First-principles data

[DFT-r2SCAN] hexagonal Zr6NiGa2 in P-62m, #189, at 6 GPa: D(E) averaged from about 0.2 eV below to about 0.2 eV above EF = 1.033 states/eV per atom
[DFT-r2SCAN] Pt2Si in I4/mmm: D(E) averaged from about 0.2 eV below to about 0.2 eV above EF = 0.236 states/eV per atom, Fermi velocity averaged over the Fermi surface = 11.12 10⁵ m/s, Drude plasma energy ħω_p averaged over directions = 7.427 eV, free-carrier plasma energy in the ab plane = 6.201 eV, c-axis unscreened plasma energy = 9.411 eV, direction-averaged ρλ = 10.81 10⁻¹⁶ Ω m²
[rev-vdW-DF2] MgPt2In in P4/mmm, on the lattice of MgNi2In: D(E) averaged from about 0.2 eV below to about 0.2 eV above EF = 0.388 states/eV per atom, Fermi velocity averaged over the Fermi surface = 7.748 10⁵ m/s
[r²SCAN+D3(BJ)+SOC] tetragonal La2RhZnC in P4/mmm, #123: D(E) averaged from about 0.2 eV below to about 0.2 eV above EF = 0.616 states/eV per atom
[DFT-PBEsol] cubic Y6LuScO2 in Fm-3m, #225: D(E) averaged from about 0.2 eV below to about 0.2 eV above EF = 1.118 states/eV per atom
[DFT (LDA)] tetragonal MoNiGa in I4mm, #107: D(E) averaged from about 0.2 eV below to about 0.2 eV above EF = 0.645 states/eV per atom, Fermi velocity averaged over the Fermi surface = 3.825 10⁵ m/s
[rev-vdW-DF2] cubic Sr3InO in Pm-3m, #221, ε_biax = -1% in the (001) plane: D(E) averaged from about 0.2 eV below to about 0.2 eV above EF = 0.953 states/eV per atom, E_strain = 0.832 meV atom⁻¹, average in-plane stress (tensile positive) = -0.500 GPa
[DFT-PBEsol] tetragonal WNi3Cu2 in P4/mmm, #123, at the lattice parameters of WNi3Zn2: D(E) averaged from about 0.2 eV below to about 0.2 eV above EF = 0.850 states/eV per atom, Drude plasma energy ħω_p averaged over directions = 4.763 eV, free-carrier plasma energy in the ab plane = 4.917 eV, c-axis unscreened plasma energy = 4.441 eV, direction-averaged ρλ = 8.868 10⁻¹⁶ Ω m², ρλ perpendicular to the c-axis = 8.446 10⁻¹⁶ Ω m²
[DFT-HSE06] rhombohedral Nb2Mn3Si in R-3m, #166: D(E) averaged from about 0.2 eV below to about 0.2 eV above EF = 0.430 states/eV per atom, spin polarization near the Fermi level = 12.51 %, largest single-site spin moment (m_max) = 3.756 μB
[MS0] L12 PtPd3 in Pm-3m, #221: D(E) averaged from about 0.2 eV below to about 0.2 eV above EF = 1.651 states/eV per atom, Fermi velocity averaged over the Fermi surface = 3.043 10⁵ m/s
[rev-vdW-DF2] Ti2Hf3CN4 in P-6m2: D(E) averaged from about 0.2 eV below to about 0.2 eV above EF = 0.780 states/eV per atom
[BEEF-vdW] hexagonal Mo4AlC2As in P-6m2, #187, at the lattice parameters of Nb4AlC2As: D(E) averaged from about 0.2 eV below to about 0.2 eV above EF = 0.705 states/eV per atom